First-principles data

FeSi-type CoSi(001) surface, 8.8 Å thick
functional: LDA
workfunction: 4.73 eV
measured: CoSi (P213): work function 4.87 eV (polycrystal)

CoNiTi2O6 [R3, rhombohedral]
functional: HSE03
remark: not the ground state
computed band gap: 3.26 eV

CuO(101) surface [P42/mmc, tetragonal], 10.1 Å thick
functional: r²SCAN+D3(BJ)
workfunction: 5.49 eV
measured: CuO (C2/c): work function 5.34 eV (photoemission)

CuI [P4/nmm], sheet, 5 layers
functional: PBE+D3(BJ)
electron effective mass m*: 0.21 m_e